Computed values

compound & symmetry & system & functional & remark & result \\
\hline
CoTi2O2(PO4)2 & P2_1/c, monoclinic & neutral oxygen vacancy (V_O), 4e site (0.06, 0.75, 0.41), under O-rich conditions & r2SCAN+U & - & change in net magnetic moment 0.0 Bohr magnetons \\
Cd2SeS & P-4m2 & Se vacancy & r2SCAN+rVV10 with HSE06 band edges & further charges may be stable & zero-phonon line for electron capture in charge state +1 1.29 eV; reorganization energy for electron capture by the q = +1 defect 0.97 eV; average phonon energy for electron capture in charge state +1 10 meV; Huang–Rhys factor S (lower bound, electron capture, q = +1) 92.4; classical ΔEb for nonradiative electron capture at charge +1 0.03 eV \\